Simulation summary

| compound | space group | functional | splitting of the top two valence bands [eV] |
|---|---|---|---|
| CsAuO2 | No. 63 | r2SCAN | 0.00 |
| orthorhombic CsCaI3 | Pnma | r2SCAN+rVV10 | 0.00 |
| KPb2SbCl8 | P2/m | r2SCAN+rVV10 | 1.05 |
| SrAu2S2 | I41/amd | r2SCAN+rVV10 | 0.00 |
| BaSeO4 (barium selenate) | No. 88 | r2SCAN | 0.05 |
| YMgAlSe4 | No. 74 | r2SCAN+rVV10 | 0.00 |
| Ca2CuO2Cl | No. 166 | r2SCAN | 0.00 |
| InSiTe | R-3m | r2SCAN+rVV10 | 0.42 |
| Rb3(B12H12)Br | No. 166 | r2SCAN | 0.00 |
| K2TiSi3O9·H2O | P212121 | r2SCAN | 0.00 |
| NaPaTiO5 | No. 15 | r2SCAN | 0.19 |
| YBiO4 | No. 88 | r2SCAN | 0.00 |